With r2SCAN meta-GGA, we obtain for B3 Fe1 Nb1 (Cmcm) a mass per unit volume of 6.82 g/cm³, a formation energy ΔEcp relative to the most competing phases of 24 meV per atom, a cohesive energy of 6.48 eV/atom and a Fermi-level density of states of 0.30 per eV per atom.
Calculations on C1 Mn3 Si1 (Cmcm) with r2SCAN meta-GGA yield a mean atomic volume of 10.9 A^3/atom.